formula & space group & system & functional & remark & result \\
\hline
low-density amorphous structure of InGaZnO4 at 5.24 grams per cubic centimetre & - & In atom (with a share of the trapped electrons; neighbours O at 2.15, 2.23 and 2.40 Å; nearest metal Zn at 2.63 Å; 3.1 Å from the defect) at interstitial H (charge -1; as a hydroxyl; nearest metals Zn at 2.4 Å, Zn at 2.5 Å, Zn at 2.6 Å, In at 3.1 Å and Ga at 3.3 Å) & r2SCAN ΔSCF & not checked against measurements; a learned potential made the glass; metals trap two of the electrons, and in HSE06 such forms are almost never as stable as charge +1; includes a lasting rearrangement of the glass; without the cell's charged background, about 0.2 eV higher per unit of positive charge & In 3d core-level binding energy shift relative to the In average in the defect-free film -0.06 eV \\
gas-phase reaction LaCl2(OMe) → LaCl2 + OMe & - & - & CCSD(T)//PBE0-D3(BJ) & not checked against measurements & BDE_298 487.9 kJ/mol \\
β-brass (ZnCu) & No. 221 & cell and coordinates from the r²SCAN meta-GGA & LAK & - & Fermi velocity averaged over the Fermi surface 14.1 ×10⁵ m/s \\
the reactant complex of the gas-phase reaction HfCl4 + cyclo[NHSiH2NHSiH2] → Hf(cyclo[NSiH2NHSiH2])Cl3 + HCl & - & singlet; second reactant: a molecular model of a silazane ring of two Si; surface modeled: silicon nitride & ωB97X-D3(BJ) & - & d(H–Cl) for the bond formed by the reaction 3.00 Å; H-Cl MBO (bond formed on reaction) 0.00 \\